{"formula": "H-saturated Si(100)-(2×1) dimer surface, one H per dimer atom", "case": "reaction Si-H* + Ir(acac)3 → Si-Ir(acac)2* + Hacac (ligand exchange on a hydrogen-ended surface), 1.18 nm² slab cell", "xc": "RPBE//r2SCAN+rVV10", "remark": "not checked against measurements; a structure isn't fully relaxed", "adsorption energy before reaction (negative if bound) [eV]": 0.51, "reaction energy (from the separated reactants to the separated products) [eV]": 1.33, "reaction energy (from the separated reactants to the separated products, at the best site found) [eV]": 0.72, "reaction energy (from the separated reactants to the adsorbed products, before desorption) [eV]": 2.03}
{"formula": "α-cristobalite SiO₂(101) slab terminated by 4.9 single Si–OH groups per nm² of surface", "case": "etch step (*O)2SiF2 + HCOOH(g) → (*O)SiF2(OCHO) + *OH (HCOOH breaking the Si-O back bond; once the site has reacted with 1 HF), periodic slab with a lateral area of 1.63 nm²", "xc": "HSE06-D3(BJ)//r2SCAN+rVV10 with a CCSD(T) cluster correction", "remark": "not checked against measurements", "adsorption energy before reaction (negative if bound) [eV]": -0.64, "reaction energy (from the separated reactants to the product) [eV]": 0.14}